{"compound": "reactant complex (RC) for the ligand-exchange reaction Zr(CH3)2Cl2 + Al(CH3)3 → Zr(CH3)3Cl + Al(CH3)2Cl in the gas phase", "system": "S = 0", "method": "ωB97X-D3(BJ)", "Mayer bond order of the additional C–Al bond between the two reactants": 0.79, "Hirshfeld partial charge summed over the first reactant's atoms [e]": -0.11}